Simulation summary

| compound | symmetry | theory | result |
|---|---|---|---|
| Y$_3$Mg$_4$ | P6$_3$/m | r²SCAN | nearest-neighbour Y–Mg distance 3.27 Å |
| Nd$_2$WC$_2$ | P4$_2$/mnm | r²SCAN | nearest-neighbour W–C distance 2.07 Å; nearest-neighbour Nd–C distance 2.50 Å |
| MoBr6 | R-3 | r²SCAN+rVV10 | nearest-neighbour Mo–Br distance 2.46 Å |
| CdInNpCl6 | P-31c | r²SCAN+U | nearest-neighbour Cd–Cl distance 2.65 Å; nearest-neighbour Np–Cl distance 2.77 Å; nearest-neighbour In–Cl distance 3.20 Å |
| InSn2Bi | P4/mmm | r²SCAN+rVV10 | d$_{NN}$(Sn–Sn) 3.28 Å; nearest-neighbour In–Sn distance 3.29 Å; nearest-neighbour Sn–Bi distance 3.35 Å |
| Sr$_7$SnP$_6$ | Ibam | r²SCAN+rVV10 | nearest-neighbour Sn–P distance 2.51 Å; nearest-neighbour Sr–P distance 2.94 Å |
| Sm3Cu4Ge4 | Immm | r²SCAN | d$_{NN}$(Cu–Cu) 2.48 Å; nearest-neighbour Cu–Ge distance 2.49 Å; nearest-neighbour Sm–Ge distance 2.97 Å |
| La$_5$RhSe$_4$ | I4/mmm | r²SCAN+rVV10 | nearest-neighbour La–Rh distance 2.78 Å; nearest-neighbour La–Se distance 3.05 Å |